First-principles data

PBEsol+DMFT gives a neutral vanadium-on-Te antisite (site 5 of 5) in trigonal Mo$_{2}$V$_{2}$S$_{3}$Te$_{5}$ (space group P3m1) (36-atom cell) a largest lasting magnetic moment of any d shell in the paramagnetic regime of 0.897 μB and a max. instantaneous d moment of 2.131 μB.

PBEsol+DMFT gives a neutral missing Al atom (V$_{\mathrm{Al}}$) (18-fold site) in hexagonal ZrCrAlC (space group P-6m2) (32-atom cell) a largest lasting magnetic moment of any d shell in the paramagnetic regime of 1.124 μB and a max. instantaneous d moment of 2.272 μB.

PBEsol+DMFT predicts that Ti2Mn2Co2GaAl (space group P-4m2) has a largest lasting magnetic moment of any d shell in the paramagnetic regime of 1.647 μB and a max. instantaneous d moment of 2.411 μB.

PBEsol+DMFT gives FeCo2Ga (space group Fm-3m) a largest lasting magnetic moment of any d shell in the paramagnetic regime of 2.600 μB and a max. instantaneous d moment of 2.801 μB.

PBEsol+DMFT predicts that Ti substituting for Fe in Heusler FeCo2Ge (space group Fm-3m) (1 in 8) has a largest lasting magnetic moment of any d shell in the paramagnetic regime of 2.585 μB and a max. instantaneous d moment of 2.769 μB.

PBEsol+DMFT gives a neutral missing Ta atom (V$_{\mathrm{Ta}}$) (site 3 of 3) in orthorhombic Ta$_{5}$Cr (space group Cmmm) (24-atom cell) a largest lasting magnetic moment of any d shell in the paramagnetic regime of 0.453 μB and a max. instantaneous d moment of 2.026 μB.

PBEsol+DMFT gives Ni substituting for Co in CoCu2Al2 (space group I4mm) (1 in 5) a largest lasting magnetic moment of any d shell in the paramagnetic regime of 0.370 μB and a max. instantaneous d moment of 1.371 μB.

PBEsol+DMFT predicts that CoAl3 (space group P63/mmc) has a largest lasting magnetic moment of any d shell in the paramagnetic regime of 0.038 μB, a max. instantaneous d moment of 1.310 μB and a ratio of the quasiparticle effective mass to the band mass of 1.114.